At the r2SCAN meta-GGA level, Na₅TaO₅ (No. 15) shows a maximum phonon frequency of 766 cm⁻¹, an average phonon frequency ⟨ω⟩ of 300 cm⁻¹, a Debye temperature from the mean phonon frequency of 575 K, a maximum phonon gap width Δω_max of 32 cm⁻¹, a vibrational energy at 0 K of 55.7 meV/atom and a heat capacity per unit mass at constant volume and 298 K of 0.600 J g⁻¹ K⁻¹.